Calculated properties

Q: What does r2SCAN+rVV10 give for the band of the bend of OH bonded to Si (mixed with the motion of the slab's own bonds; the 3rd highest in wavenumber of 3 such; one mode per cell) at the reacting site before the step O-H* + Hf(NEtMe)4 → O-Hf(NEtMe)3* + HNEtMe on a-SiO2 (4.1 OH/nm²) (simulation cell of 1.5 nm²) (remark: one small patch, and a learned potential made the glass; less sure, as it couples to atoms that were held)?
A: The proportion of the band due to the named motion is 69 %.

Task: estimate the HISS result for an O monovacancy near the interface of ZnO(11-20) capped with amorphous Al2O3 (0.5 Å into ZnO from interface 1, local environment 1 Al + 3 Zn) (remark: one site in one model; a metastable level in HSE06; the same calculation in HSE06 missed its lab check).
Answer: E(+2/+1) − EV, with EV of ZnO 2.92 eV and E(+1/0) − EV, with EV of ZnO 2.56 eV